Simulation summary

- Pnma Ni2Si(101) on R-3m Bi2GeTe4(0001): r²SCAN+rVV10 with HSE06 band edges (remark: this method failed a lab check: a barrier's change between two metals on one substrate) hole barrier 0.474 eV
- Pm-3m PbTiO3(100) on C2/m AlNbO4(001): r²SCAN+rVV10 with HSE06 band edges valence offset (film less substrate) 1.18 eV, conduction offset (film less substrate) -1.23 eV
- Ge(001)/GdSi2 interface: r²SCAN interface energy -0.186 J/m²
- cuprite Cu2O(110)/tetragonal Ba3In2O6(001) heterojunction: r²SCAN+rVV10 with HSE06 band edges valence offset (film less substrate) 1.27 eV, conduction offset (film less substrate) 1.11 eV
- GaSe(0001) [P6_3/mmc]/orthorhombic MgGeN2(100) heterojunction: r²SCAN+rVV10 with HSE06 band edges valence offset (film less substrate) 0.913 eV, conduction offset (film less substrate) -1.46 eV
- BaxSr1−xZrO3 (x = 0.5)/SrZrO3 heterostructure, (001) orientation, at the in-plane lattice constant of Ba0.5Sr0.5HfO3: a dielectric-dependent hybrid + spin-orbit coupling (remark: this method failed a lab check: barrier for electrons) electron barrier from the first layer into the second 0.337 eV
- P-43m Cu3TaS4(110) on F-43m CdTe(110): r²SCAN+rVV10 with HSE06 band edges valence offset (film less substrate) -0.328 eV, conduction offset (film less substrate) 1.23 eV
- C2/c Ta2O5(110) on Pnma MoO3(100): r²SCAN+rVV10 with HSE06 band edges valence offset (film less substrate) 2.30 eV, conduction offset (film less substrate) 3.78 eV
- orthorhombic Pd3Te2(110) with a TiSi2(010) [Fddd] overlayer, coincidence cell 3: r²SCAN+rVV10 work of separation 2.55 J/m², shortest distance across 2.29 Å, contact potential -0.569 eV
- rhombohedral Sb2TeSe2(0001) with a hexagonal YSi2(11-20) overlayer: r²SCAN+rVV10 shortest distance across 3.19 Å, interface dipole -0.214 eV
- cubic Ge(100) with a cubic CaS(100) overlayer, coincidence cell 2: r²SCAN+rVV10 work of separation 0.596 J/m², shortest distance across 2.46 Å, interface dipole -1.33 eV
- tetragonal RbAlF4(001) with a 4H SiC(11-20) overlayer: r²SCAN+rVV10 work of separation 0.196 J/m², shortest distance across 3.21 Å, interface dipole 0.568 eV
- rhombohedral RbTbS2(10-14)/SiO2(100) [I-42d] heterojunction: r²SCAN+rVV10 with HSE06 band edges (remark: 4f levels left out) valence offset (film less substrate) 2.56 eV, conduction offset (film less substrate) -2.15 eV
- rhombohedral NiS(10-11) on rhombohedral ZnPtF6(11-20), coincidence cell 2: r²SCAN+rVV10 with HSE06 band edges (remark: this method failed a lab check: a barrier's change between two metals on one substrate) electron barrier 0.752 eV, hole barrier 3.52 eV
- body-centered cubic Nb(100) on rhombohedral CdCl2(0001), coincidence cell 2: r²SCAN+rVV10 with HSE06 band edges (remark: this method failed a lab check: a barrier's change between two metals on one substrate) electron barrier 0.761 eV, hole barrier 4.10 eV
- orthorhombic CaTiO3(001)/orthorhombic LaGaO3(001) heterojunction: r²SCAN+rVV10 with HSE06 band edges valence offset (film less substrate) -0.160 eV, conduction offset (film less substrate) -1.74 eV